DFT results

bare Ru(0001), O atom (bonded to H and C, and to Ru of the surface) of intact adsorbed MeOH, coverage 0.99 per nm²
functional: PBEsol ΔSCF on r2SCAN+rVV10 geometries
Fermi-referenced O 1s XPS binding energy calibrated to a single measured peak: 533.05 eV

aqueous acid attack by H3O⁺ on cluster-modeled SiCN (Si(NH2)3-NHCH3) with hydrolytic Si-N bond rupture, 3 further explicit waters, etchant at 1 mol/L, associative path
functional: ωB97M-V/SMD//B3LYP-D4
remark: this method missed its lab check
relative electronic energy of the pre-reactive complex (separated reactants set to zero): -106.1 kJ/mol
electronic energy of the Si–O bond-forming first transition state with respect to the separated reactants: -93.9 kJ/mol
ΔE_elec of the first intermediate (adduct) vs. separated reactants: -111.7 kJ/mol
electronic energy of the transition state involving 3 hydrogen transfers (TS2) referenced to the infinitely separated reactants: -93.9 kJ/mol
electronic energy change on forming the second intermediate (an adduct) from the isolated reactants: -185.6 kJ/mol
relative electronic energy of TS3 (Si-N scission, separated reactants set to zero): -130.4 kJ/mol

OH-terminated amorphous SiO2 (4.1 OH nm⁻²), reaction O-H* + MoCl5 → O-MoCl4* + HCl at a full inhibitor layer of trimethoxy(propyl)silane (bound by Si(nPr)(OMe)3 + H* → SiC5H13O2* + CH4O; 2.8 per nm²), less one molecule per cell,, 1.45 nm² cell, gas at 10 Pa
functional: transition-state theory on rev-vdW-DF2//r2SCAN+rVV10
remark: not checked against measurements; one patch of a glass that a learned potential made; the slab has a lower form; with estimated vibrations
log10 of the net rate per site in s⁻¹ at 250 °C, ignoring competing reactions: -1.8
log10 of the net rate per site in s⁻¹ at 400 °C, ignoring competing reactions: -1.6
log10 of the net rate per site in s⁻¹ at 550 °C, ignoring competing reactions: -1.5

gaseous SiHF2, name: difluorosilyl radical
functional: ωB97M-V without VV10//ωB97X-D3(BJ)
dipole moment: 1.44 D

pristine Cu(111), reaction HfCp(NMe2)3 → Hf(C5H5)(NMe2)2* + NMe2* (HfCp(NMe2)3 = (cyclopentadienyl)tris(dimethylamido)hafnium) at a full inhibitor layer of 1,2,4-triazole (bound by triazole → C2H2N3* + ½ H2; 5.4 per nm²), 1.48 nm² cell
functional: r2SCAN+rVV10
remark: an unconfirmed saddle; the inhibitors move aside, over an unknown barrier
QTAIM charge of the reacting Cu atom at the transition state: 0.26 e
QTAIM charge of the reacting Hf atom at the transition state: 2.38 e
QTAIM charge of the reacting N atom at the transition state: -1.14 e

substitutional F_O in the TiN(001)-electrode/a-Ta2O5/TiN(001)-electrode stack, 2.0 Å from the electrode's outer plane at interface 1, at a site bonded to 2 Ta + 1 Ti, 8.6×10¹³ per cm²
functional: DFT-PBEsol
remark: one site in one model; includes another atom's leaving its site
change in the electrode's Bader electron count caused by the defect: 0.38
QTAIM atomic charge of F: -0.77 e

Al(CH3CH(CH2)CH3)F* → Al(CH3CH(CH2)CH3)* + F* on Al-terminated RuAl(100)
functional: optB88-vdW//rev-vdW-DF2
remark: the same calculation in rev-vdW-DF2 missed its lab check
activation energy from the adsorbed reactant: 0.82 eV

InGaZnO4 in P2/m, In vacancy adjacent to an interstitial H atom, Ga and Zn ordered in rows, charge -1, spin 1/2, on the In site with 6 O at a mean 2.19 Å, about Cs symmetry
functional: DFT-HSE06
total spin-up minus spin-down population of the Ga atoms: 0.00 electrons
total spin-up minus spin-down population of the H atoms: 0.00 electrons
total spin-up minus spin-down population of the In atoms: -0.01 electrons
total spin-up minus spin-down population of the O atoms: 1.01 electrons
total spin-up minus spin-down population of the Zn atoms: 0.01 electrons